Calculated properties

Compound; Case; Method; Remark; Result
H2O adsorbed at the bare (110) facet of GaSb; molecular adsorption, coverage 0.63 nm⁻²; r2SCAN+rVV10; -; "shortest bond from adsorbate O to surface Ga 2.17 angstrom; maximum change in O–H bond length upon adsorption 0.015 angstrom"
adsorbed acacH (enol) on the bare In0.5Ga0.5As(110) surface; molecular adsorption, coverage 0.69 nm⁻²; r2SCAN+rVV10; the alloy is an ordered stand-in; "shortest bond from adsorbate O to surface Ga 2.08 angstrom; maximum change in C–O bond length upon adsorption 0.024 angstrom; maximum change in O–H bond length upon adsorption -0.022 angstrom; largest adsorption-induced change in C-C bond length -0.019 angstrom"
atomic O adsorbed on fluorinated β-Ga2O3(010), with 2.9 terminal F and 8.7 bridging F per nm²; at an adsorbate coverage of 0.73 per square nanometre; r2SCAN+rVV10; "the surface is metastable, as it has a lower form; a bond of the surface opens"; "shortest bond from adsorbate O to surface Ga 1.83 angstrom; shortest bond length between adsorbate O and surface O 1.47 angstrom"
H2O adsorbed at the bare (110) facet of GaP; molecular adsorption, coverage 0.80 nm⁻²; r2SCAN+rVV10; -; "shortest bond from adsorbate O to surface Ga 2.10 angstrom; maximum change in O–H bond length upon adsorption 0.020 angstrom"
atomic O adsorbed on GaN(0001), with three F for every four top Ga atoms; at an adsorbate coverage of 0.95 per square nanometre; r2SCAN+rVV10; "the slab has an unscreened polarization field; a bond of the surface opens"; "shortest bond from adsorbate O to surface Ga 1.84 angstrom; shortest bond from adsorbate O to surface N 1.53 angstrom"